Simulation summary

Q: What does PBEsol give for a substitutional Ge impurity at the Sn site in stannite-type Cu$_{2}$CdSnSe$_{4}$ (on 1 of 4 sublattice sites)?
A: The substitutional energy is 0.24 eV.

Q: What does r2SCAN+rVV10 give for H substituting for O in antiperovskite Ba3SnO in Pm-3m (1 in 8) (remark: doubtful: it includes the strain energy of another functional's geometry)?
A: The substitutional energy is 5.27 eV.

Q: What does HISS give for the (10-10) surface plane of magnesium rhodium silicide (Mg$_{2}$RhSi) in P6$_{3}$/mmc (slab thickness = 3.6 Å) (remark: doubtful)?
A: The DOS near E$_{F}$ (about ±0.2 eV) is 0.260 states/eV per atom.

Q: What does r2SCAN give for a neutral Se vacancy (site 6 of 6) in ordered Cd$_{0.625}$Zn$_{0.375}$Se$_{0.75}$Te$_{0.25}$ in R3m (pure-element reservoirs, 48-atom supercell)?
A: The energy of formation is 3.15 eV.

Task: estimate the r2SCAN result for Cs$_{6}$Tl$_{3}$Ti$_{3}$Br$_{16}$Cl$_{2}$ in Cm (closely spaced impurity pair) (remark: doubtful: the cells may differ in a second way, such as a distortion that only some of them made, so their differences needn't come from the stated change).
Answer: shortest Cl–Cl distance 3.480 Å

Q: What does rVV10 give for a 2D form of titanium selenide (TiSe$_{2}$) in R-3m (1L nanosheet)?
A: The cleavage energy E$_{cl}$ is 0.39 J/m2.

Task: estimate the PBEsol result for neutral antisite Te on the Sn sublattice in La$_{4}$SnPTe$_{2}$ in P2/m (32-atom host supercell).
Answer: DOS near E$_{F}$ (about ±0.4 eV) 0.423 states/eV per atom

Task: estimate the r2SCAN result for a neutral Ta vacancy (8-fold site) in Ta3W2 in I4/mmm (25-atom cell).
Answer: mean radial displacement of the defect's first coordination shell (positive outward) -0.066 Å and maximum atomic displacement in the host lattice 0.067 Å

Q: What does HSE06 give for a substitutional Ag impurity at the Cu site in ordered CuInS$_{1.5}$Te$_{0.5}$ in C2 (on 1 of 8 sublattice sites) (remark: doubtful: it includes the strain energy of another functional's geometry)?
A: The substitutional energy is 0.31 eV.

Q: What does r2SCAN give for Cu$_{3}$Pd$_{3}$In$_{2}$SnSb in Pm?
A: The volume is 17.9 Å³ per atom.

Task: estimate the r2SCAN result for a substitutional Fe impurity at the Cu site in CuWO$_{3}$F$_{2}$ in P2$_{1}$/m (on 1 of 4 sublattice sites).
Answer: calculated maximum bandgap in the neighbourhood of the Fermi energy 0.788 eV and calculated HOMO-LUMO gap 0.000 eV

Task: estimate the MACE-MPA-0+D3(BJ) (machine-learned potential) result for barium tantalum oxide (BaTa$_{2}$O$_{6}$) in P-31m.
Answer: volume 15.7 Å³ per atom

Q: What does HSE06 give for a substitutional Sc impurity at the Zr site in Zr-Ti-Al compound Zr$_{2}$TiAl in Fm-3m (on 1 of 16 sublattice sites)?
A: The DOS near E$_{F}$ (about ±0.4 eV) is 0.481 states/eV per atom, the spin polarization near the Fermi level is -35.60 %, the net spin magnetic moment per cell is 22.57 Bohr magnetons and the largest local magnetic moment (spin contribution) is 1.876 Bohr magnetons.

Q: What does MS-PBEl give for Sc substituting for Y (site 3 of 3) in MgY3Ag4 in P4/mmm (1 in 12)?
A: The DOS near E$_{F}$ (about ±0.4 eV) is 0.677 states/eV per atom.

Task: estimate the PET-OMat-S (machine-learned potential) result for Ti5GeSb2 in I4/mcm.
Answer: ΔE$_{f}$ -0.60 eV per atom

Task: estimate the HISS result for the (110) surface of RuIr8 in I4/mmm (22.9 Å film).
Answer: electron work function 5.84 eV

Task: estimate the vdW-DF-C09 result for a neutral Au vacancy (next to 7 Au, 3 In and 2 Pd) in Pd-Au-In compound PdAu$_{4}$In in C2/m (pure-element reservoirs, 36-atom supercell) (remark: doubtful: it includes the strain energy of another functional's geometry).
Answer: energy of formation 1.07 eV

Q: What does r2SCAN+rVV10 give for scandium cobalt sulfide (Sc$_{7}$Co$_{2}$S$_{2}$) in Imm2?
A: The volume is 18.2 Å³ per atom.

Task: estimate the r2SCAN result for O substituting for N (site 8 of 8) in Hf2Zr5TaN8 in P1 (1 in 16).
Answer: substitutional energy -1.75 eV

Task: estimate the r2SCAN+SOC result for the La-Cu-Au compound LaCu$_{2}$Au in Cmcm.
Answer: ΔE$_{f}$ -0.35 eV per atom

Q: What does r2SCAN give for A15 Mo$_{3}$Si in Pm-3n?
A: The cell length a is 4.885 Å, the ρ is 9.001 g/cm3, the average nearest-neighbor distance ⟨d$_{NN}$⟩ is 2.515 Å and the mean interatomic distance between molybdenum and its 14 nearest neighbouring atoms is 2.839 Å.
In the lab, it shows a = 4.9 Å (A15) and a density of 8.97 g/cm³ (A15, X-ray).

Q: What does SCAN+rVV10 give for yttrium scandium silver sulfide (YSc$_{2}$Ag$_{3}$S$_{6}$) in P31m?
A: The reciprocal of the direction-averaged inverse hole effective mass is 0.781 m_e and the ΔH$_{mix}$ relative to YAgS$_{2}$ (P3m1) and ScAgS$_{2}$ (P3m1) is 3.187 meV/atom.

Task: estimate the PBEsol result for Ca at a substitutional site in hcp Co in P6$_{3}$/mmc (on 1 of 36 sublattice sites).
Answer: DOS near E$_{F}$ (about ±0.4 eV) 1.001 states/eV per atom, spin polarization near the Fermi level -49.87 %, net spin magnetic moment per cell 54.87 Bohr magnetons and largest local magnetic moment (spin contribution) 1.682 Bohr magnetons

Task: estimate the PBEsol result for a neutral native S interstitial in Cd$_{3}$Zn$_{3}$SSe$_{5}$ in P1 (pure-element reservoirs, 24-atom supercell).
Answer: energy of formation 1.43 eV

Q: What does r2SCAN give for neutral antisite Au on the Pd sublattice (site 2 of 3) in Pd-Au-Al compound Pd$_{5}$AuAl$_{6}$ in P2/m (24-atom host supercell)?
A: The mean radial displacement of the defect's first coordination shell (positive outward) is 0.046 Å and the maximum atomic displacement in the host lattice is 0.066 Å.

Task: estimate the HSE12 result for the (010) surface plane of zirconium manganese phosphide (ZrMnP) in Pnma (slab thickness = 7.2 Å).
Answer: DOS near E$_{F}$ (about ±0.2 eV) 0.324 states/eV per atom, spin polarization near the Fermi level -15.83 % and largest local magnetic moment (spin contribution) 3.997 Bohr magnetons

Q: What does GAM give for a 2D form of ordered HfS$_{1.5}$Se$_{0.5}$ in Pm (1L nanosheet)?
A: The reciprocal of the direction-averaged inverse hole effective mass is 0.245 m_e.

Q: What does AM05 give for a substitutional Ge impurity at the P site in CsNaPH in P3m1 (25% Ge substitution)?
A: The net spin magnetic moment per cell is 1 Bohr magnetons and the largest local magnetic moment (spin contribution) is 0.573 Bohr magnetons.

Task: estimate the r2SCAN result for titanium molybdenum carbide (Ti$_{4}$MoC$_{4}$) in I4/m.
Answer: volume 11.2 Å³ per atom

Task: estimate the PET-OMat-S (machine-learned potential) result for lithium iron chloride (LiFeCl$_{4}$) in I-4 (remark: doubtful: it relaxed to a cell whose proportions differ from the given one's by over 8%).
Answer: ΔE$_{f}$ -1.32 eV per atom

Task: estimate the PBEsol result for the (110) surface plane of Pt-Ni compound Pt$_{3}$Ni$_{5}$ in P4/mmm (slab thickness = 9.4 Å).
Answer: electron work function 5.35 eV

Q: What does MACE-MPA-0 (machine-learned potential) give for the (110) surface plane of Ti-Cr-Co compound Ti$_{2}$CrCo in Fm-3m (slab thickness = 6.3 Å)?
A: The specific surface energy is 2.08 J/m2.